pyrite-type lithium superoxide(001) slab, 12.0 Å thick film by HISS => work function 6.39 eV
IrO12Y6 (space group R-3, no. 148), substitutional hafnium impurity at the yttrium site, 1 out of 12 by vdW-DF-cx => computed widest gap near the Fermi level 2.474 eV, computed gap between filled and empty levels 0.000 eV
Pd5Au2Al (space group I4/mmm) by r2SCAN => lattice constant a 3.999 Å, lattice constant c 15.38 Å
NbNi2Si4Ti (space group P4mm, no. 99) by PBEsol => lattice constant a 3.551 Å, lattice constant c 8.429 Å
AgAuCu4Sn2 (space group Amm2, no. 38), substitutional magnesium impurity at the silver site, 1 out of 4 by r2SCAN => lattice constant a 4.375 Å, lattice constant b 5.925 Å, lattice constant c 9.739 Å, mean distance from the doped site to its 12 nearest neighbours 2.878 Å, change in volume per atom 0.413 %
As2Ca4CdMgP2 (space group Cm, no. 8) by r2SCAN => density 3.424 g/cm³, mean distance to the nearest neighbour 2.726 Å, lattice constant a 16.04 Å, lattice constant b 4.231 Å, lattice constant c 7.273 Å, β of the conventional cell 90.21 °
Al3As2GaP2 (space group R3m, no. 160), neutral missing phosphorus atom (next to 3 Al and 1 Ga), relative to the pure elements, supercell of 32 atoms by AM05 (remark: doubtful: it includes the strain energy of another functional's geometry) => formation energy 3.85 eV
Ag4CuMg5 (space group P4/mmm, no. 123) by HSE12s => density of states within about 0.2 eV of the Fermi level 0.238 states/eV per atom
AgAl4CuNi6 (space group I4/mmm, no. 139) by WC => density of states within about 0.4 eV of the Fermi level 0.483 states/eV per atom
KLiS(100) slab (space group P4/nmm, no. 129), 8.5 Å thick film by LDA => electron affinity 1.98 eV
CdS7Zn6 (space group R3m, no. 160), substitutional selenium impurity at the sulfur site (site 4 of 7), 1 out of 21 by r2SCANh => computed widest gap near the Fermi level 2.779 eV, computed gap between filled and empty levels 2.779 eV
Co3Ga2Mn (space group Cmmm, no. 65), neutral gallium-on-manganese antisite defect, calculated in a cell of 24 atoms by PBEsol+DMFT => largest lasting moment of a d shell in the paramagnet 3.448 μB, largest instantaneous moment of a d shell 3.627 μB